First-principles data

Crystal; Case; Method; Remark; Transition level above valence band of 4H-SiC (+2/0) [eV]
C vacancy with added 4 H near the interface of nitrided SiO2 on the polar faces of 4H-SiC; depth 3.8 Å into 4H-SiC measured from interface 1, the (0001) Si face of 4H-SiC facing nitrided SiO2; TASK; "one site in one model; the same calculation in HSE06 missed its lab check"; 0.27